Computed values

We ran HSE06 on r²SCAN geometries on interstitial H (charge 0; with a neutral H atom or a hole on O) in non-crystalline InGaZnO₄ formed by cooling at 3 kelvin per picosecond (remark: not checked against measurements; a learned potential made the glass; such forms are almost never the stable ones; most sites ionize in HSE06) and found that its σ of the entire EPR pattern (In, Ga and H hfs), avg. of 13 sites is 19.9 mT, its minimum standard deviation of the full EPR spectrum due to In, Ga and H hyperfine coupling among 13 sites is 15.8 mT, its rms width of the whole ESR spectrum from In, Ga and H hyperfine splittings (largest of 13 sites) is 30.2 mT and its 1σ dispersion across 13 sites of the root-mean-square width of the complete electron paramagnetic resonance spectrum from In, Ga and H hyperfine couplings is 3.7 mT.